Computed values

Al(111) + 7.3 O/nm² (adsorbed on the bare surface), 0.83 nm² cell by r2SCAN+rVV10 (remark: from a provisional projection) -> ⟨ICOHP⟩ of the O–Al bonds of an fcc-site O adatom bonded to 3 Al -5.27 eV, average ICOBI-derived bond order between an added O atom in an fcc hollow and its 3 bonded Al neighbors 0.50